DFT results

According to LAK, tetragonal MgNi$_5$Sn in P4/mmm, No. 123 (on the lattice of MgPd5Sn) has a mean density of states in a window of roughly ±0.2 eV centred on E$_F$ of 0.808 states/eV per atom, a spin polarization near E$_F$ of -59.98 % and a maximum local spin moment of 0.744 Bohr magnetons. According to SCAN, rhombohedral VB$_2$ in R$\bar{3}$m, No. 166 has a mean density of states in a window of roughly ±0.2 eV centred on E$_F$ of 0.185 states/eV per atom. According to LDA, hexagonal TaC in P6$_3$/mmc, No. 194 has a mean density of states in a window of roughly ±0.2 eV centred on E$_F$ of 0.395 states/eV per atom and a mean Fermi speed of 6.745 10⁵ m/s. At the PBEsol level, hexagonal LaCu$_2$Ga in P6$_3$/mmc, No. 194 shows a mean density of states in a window of roughly ±0.2 eV centred on E$_F$ of 0.839 states/eV per atom. At the r2SCAN level, tetragonal GeGa$_2$S$_4$ in I$\bar{4}$m2, No. 119 shows a mean density of states in a window of roughly ±0.2 eV centred on E$_F$ of 0.189 states/eV per atom. At the HSEsol level, monoclinic NbSn$_2$Se$_2$S$_4$ in C2/m, No. 12 shows a mean density of states in a window of roughly ±0.2 eV centred on E$_F$ of 0.168 states/eV per atom. At the MS-B86bl level, tetragonal LuNiGa$_5$ in P4/mmm, No. 123 (+4.5% biaxial strain in the (001) plane) shows a mean density of states in a window of roughly ±0.2 eV centred on E$_F$ of 0.387 states/eV per atom. At the BLYP level, tetragonal Ir$_3$Si in I4/mcm, No. 140 (remark: doubtful: the average over energy may be far from the value at the Fermi level itself, and can even change the other way) shows a mean density of states in a window of roughly ±0.2 eV centred on E$_F$ of 0.581 states/eV per atom. According to LDA, tetragonal Fe$_2$WCSn in P4/mmm, No. 123 (on the lattice of Fe2CrCSn) has a mean density of states in a window of roughly ±0.2 eV centred on E$_F$ of 0.731 states/eV per atom, a spin polarization near E$_F$ of -35.26 % and a maximum local spin moment of 1.628 Bohr magnetons. According to LDA, body-centered cubic Ag (at 10 GPa) has a mean density of states in a window of roughly ±0.2 eV centred on E$_F$ of 0.256 states/eV per atom and a mean Fermi speed of 14.37 10⁵ m/s. At the PBEsol level, La4IrSeS2 in P2/m (+2.4% uniaxial strain along [001], other dimensions held) shows a mean density of states in a window of roughly ±0.2 eV centred on E$_F$ of 0.759 states/eV per atom, a strain-induced change in total energy of 4.973 meV/atom and an applied uniaxial stress (σ > 0 for tension) of 2.635 GPa. At the r2SCAN level, tetragonal VGe$_2$ in I4/mmm, No. 139 shows a mean density of states in a window of roughly ±0.2 eV centred on E$_F$ of 0.407 states/eV per atom, a mean Fermi speed of 5.192 10⁵ m/s, a G$_{VRH}$ of 115.0 GPa, an E$_{Hill}$ of 273.2 GPa, a relative energy vs. the Fddd polymorph of 7.640 meV/atom and a Poisson's ratio (Voigt–Reuss–Hill average) of 0.187. According to MVS, tetragonal WFeNi$_6$ in P4/mmm, No. 123 has a mean density of states in a window of roughly ±0.2 eV centred on E$_F$ of 0.767 states/eV per atom, a spin polarization near E$_F$ of 2.63 % and a maximum local spin moment of 3.249 Bohr magnetons. According to LAK, hexagonal Au$_2$InGa$_2$ in P6$_3$/mmc, No. 194 (+2% uniaxial strain along [0001]) has a mean density of states in a window of roughly ±0.2 eV centred on E$_F$ of 0.292 states/eV per atom. According to BEEF-vdW, monoclinic Ir$_2$NiCu$_2$Al$_5$ in Cm, No. 8 (+3% biaxial strain in the (010) plane) has a mean density of states in a window of roughly ±0.2 eV centred on E$_F$ of 0.380 states/eV per atom. According to PBEsol, orthorhombic Ni$_2$InBi$_3$ in Amm2, No. 38 has a mean density of states in a window of roughly ±0.2 eV centred on E$_F$ of 0.581 states/eV per atom. According to PBEsol, hexagonal IrB in P$\bar{6}$m2, No. 187 has a mean density of states in a window of roughly ±0.2 eV centred on E$_F$ of 0.407 states/eV per atom and a mean Fermi speed of 4.434 10⁵ m/s. At the r2SCAN level, monoclinic Y$_6$Te$_2$S in C2/m, No. 12 (on the lattice of In6Te2S) shows a mean density of states in a window of roughly ±0.2 eV centred on E$_F$ of 0.877 states/eV per atom. According to SOGGA, tetragonal HfPt$_2$ in I4/mmm, No. 139 has a mean density of states in a window of roughly ±0.2 eV centred on E$_F$ of 0.596 states/eV per atom and a mean Fermi speed of 4.180 10⁵ m/s. At the r2SCAN level, Pb2CoPO6 in Fm-3m (remark: doubtful: the run may have ended in a false, metastable or unconverged electronic or spin state) shows a mean density of states in a window of roughly ±0.2 eV centred on E$_F$ of 0.439 states/eV per atom. According to SOGGA, Ni3Cu2Zn3 in Immm (+3% biaxial strain in the (001) plane, other dimensions held) has a mean density of states in a window of roughly ±0.2 eV centred on E$_F$ of 0.421 states/eV per atom. According to WC, orthorhombic Ni$_3$Ag in Pmm2, No. 25 has a mean density of states in a window of roughly ±0.2 eV centred on E$_F$ of 1.531 states/eV per atom, a mean Fermi speed of 1.828 10⁵ m/s, a spin polarization near E$_F$ of -76.91 % and a maximum local spin moment of 0.575 Bohr magnetons. At the TM level, hexagonal MoN in P6$_3$/mmc, No. 194 (+2.4% uniaxial strain along [1-100]) shows a mean density of states in a window of roughly ±0.2 eV centred on E$_F$ of 0.385 states/eV per atom. According to HSE06, cubic VCu in Pm$\bar{3}$m, No. 221 (on the lattice of VRu) has a mean density of states in a window of roughly ±0.2 eV centred on E$_F$ of 0.395 states/eV per atom, a mean Fermi speed of 2.298 10⁵ m/s, a G$_{VRH}$ of 41.47 GPa, an E$_{Hill}$ of 113.9 GPa, a C$_{11}$ of 167.3 GPa and a C$_{12}$ of 141.1 GPa.